DFT results

Calculations on Ti$_3$Ge(110) (I$\bar{4}$) on La$_2$SiO$_5$(100) (P2$_1$/c) with r2SCAN+rVV10 yield a shortest interatomic distance across the interface of 1.97 angstrom and an interface dipole Δ of 2.14 eV.
Calculations on the CsICl$_2$(01$\bar{1}$2) (R$\bar{3}$m)/OsAs$_2$(001) (Pnnm) interface with r2SCAN+rVV10 with HSE06 band edges yield an E$_v$(film) - E$_v$(substrate) of 0.14 eV and an E$_c$(film) - E$_c$(substrate) of 2.09 eV.
Calculations on the GaN–a-La$_{0.6}$Be$_{0.4}$O$_{1.3}$ interface with dielectric-dependent PBE0 (remark: a learned potential made the glass) yield a calculated insulator bandgap E$_g$ of 5.746 eV.
With r2SCAN+rVV10, we obtain for TaRu(101) (P4/mmm) on KPrS$_2$(10$\bar{1}$4) (R$\bar{3}$m) (remark: this method failed a lab check: work of separation) an interface separation energy of 1.32 J/m2.
With r²SCAN, we obtain for Pt2Ga3 on InGaAs2(001) an interface energy per unit area of 0.92 J/m2.
With r2SCAN+rVV10, we obtain for a Mo(110) coating on YTaO$_4$(010) (remark: this method failed a lab check: a work of adhesion's change between two substrates) a work of interfacial separation per unit area of 1.37 J/m2, an adhesion work (no more than twice the surface energy of the metal) of 1.37 J/m2 and an angle of contact of 126 degrees.
With r2SCAN with HSE06 band edges, we obtain for VB on diamond(110) (remark: this method failed its lab check) a Schottky barrier height for electrons of 4.31 eV and a Schottky barrier height for holes of 0.98 eV.
With r2SCAN+rVV10, we obtain for P213 RuGe(100) on C2/m HgCdO2(11-1) an interface separation energy of 1.36 J/m2, a shortest interatomic distance across the interface of 1.83 angstrom and an interface dipole Δ of 0.16 eV.
With r2SCAN+rVV10, we obtain for the 1L-antimonene/Ti(11$\bar{2}$0) interface (remark: the sheet didn't stay whole) an unrelaxed work of separation W$_{sep}$ of 4.123 J/m2, an out-of-plane spacing between the 2D layer and the electrode of 1.461 angstrom, a contact work function of 3.297 eV and a vacuum level (VL) shift due to the added sheet of 1.020 eV.
With r2SCAN+rVV10, we obtain for CuI(110) (F$\bar{4}$3m) on AlInAs$_2$(112) (P$\bar{4}$m2) [zincblende (110)], lattice match 2 an interface separation work (W$_{sep}$) of 0.95 J/m2, a shortest interatomic distance across the interface of 2.31 angstrom and an interface dipole Δ of -0.15 eV.
With r2SCAN+rVV10, we obtain for Ni$_2$Si(001) (Pnma) on GaAsO$_4$(01$\bar{1}$2) (P3$_1$21) (remark: this method failed a lab check: work of separation) an interface separation energy of 1.26 J/m2.
Calculations on C-doped CoSi$_2$/Si(001) interface with a half-filled Co plane (C on Si site) (at a coverage of 1.69 × 10¹⁴ atoms cm⁻²) with r²SCAN (remark: another sort of site lies lower; a lone dopant may differ; an idealized interface; this method failed its lab check) yield a ΔΦ$_{Bn}$ (doped − undoped) of 0.00 eV.
Calculations on F-43m CdSe(100) on Fm-3m NiO(100) with r2SCAN+rVV10 yield an interface separation energy of 0.84 J/m2, a shortest interatomic distance across the interface of 2.31 angstrom and an interface dipole Δ of 0.18 eV.
With r²SCAN, we obtain for Ti$_3$Pd on top of a-HfO$_2$ (remark: a learned potential made the glass; this method failed a lab check: effective work function on HfO₂) an EWF of 3.583 eV.
Calculations on Ag(001) on SnO2(100) (rutile structure) with r2SCAN+rVV10 (remark: this method failed a lab check: a work of adhesion's change between two substrates) yield a work of interfacial separation per unit area of 0.99 J/m2, an adhesion work (no more than twice the surface energy of the metal) of 0.99 J/m2 and an angle of contact of 104 degrees.
With r²SCAN, we obtain for Ga on Si(110) an interface energy per unit area of 0.81 J/m2.
With r²SCAN, we obtain for amorphous SiO$_2$/largely crystalline HfO$_2$ with a layer of Li-Y oxide containing 75% Li and 25% Y (remark: a learned potential made the glass) a ΔV$_T$ of -0.751 V, an added thickness of 1.373 angstrom and an energy per cation relative to the crystalline oxide of -0.530 eV.
With r²SCAN, we obtain for the 3C-SiC–a-Mg$_{0.7}$Ga$_{0.3}$O$_{1.15}$ interface (remark: a learned potential made the glass; this method failed its lab check) a ρ (insulator) of 3.673 g/cm³ and an electronic contribution to the insulator's dielectric constant of 3.050.
Calculations on the MnTe(0001) (P6$_3$/mmc)/Ba$_2$ZrS$_4$(110) (I4/mmm) interface with r2SCAN+rVV10 with HSE06 band edges yield an E$_v$(film) - E$_v$(substrate) of 1.70 eV and an E$_c$(film) - E$_c$(substrate) of 1.40 eV.
Calculations on P-4m2 InGaP2(112) [zincblende (110)] on P21/c XeF4(10-2) with r2SCAN+rVV10 yield an interface separation energy of 2.42 J/m2, a shortest interatomic distance across the interface of 1.59 angstrom and an interface dipole Δ of -3.04 eV.
With HSE06 + SOC, we obtain for the Ge–AlAsP (P fraction 0.3125) heterointerface on a (110) Ge substrate an E$_v$(first layer) - E$_v$(second layer) of 1.358 eV, a calculated band gap of the first layer of 0.716 eV and a calculated band gap of the second layer of 1.984 eV.
Calculations on Nb$_5$N$_6$(0001) (P6$_3$/mcm) on Ti$_6$O(0001) (P$\bar{3}$1c) with r2SCAN+rVV10 yield an interface separation energy of 4.94 J/m2, a shortest interatomic distance across the interface of 2.07 angstrom and a work function of the film minus that of the substrate of -1.11 eV.
With r²SCAN, we obtain for crystalline W$_3$Al on top of a-Al$_2$O$_3$, interfacial oxygen 4.5 nm⁻² (remark: a learned potential made the glass) a work function of the separated electrode of 4.976 eV and an unrelaxed work of separation of 1.886 J/m2.
Calculations on CaSnO$_3$(0001) (R$\bar{3}$) on MoS$_2$(0001) (P6$_3$/mmc) with r2SCAN+rVV10 yield an interface separation energy of 0.46 J/m2, a shortest interatomic distance across the interface of 3.09 angstrom and an interface dipole Δ of -0.75 eV.